compound & space group & method & mass density [g cm⁻³] & decomposition energy (negative if stable) [meV/atom] & cohesive energy [eV/atom] & density of states at the Fermi level [per eV per atom] \\
\hline
Na-Pd-Au compound NaPd6Au & Fm-3m, no. 225 & r2SCAN & 11.52 & 50 & 3.72 & 0.98 \\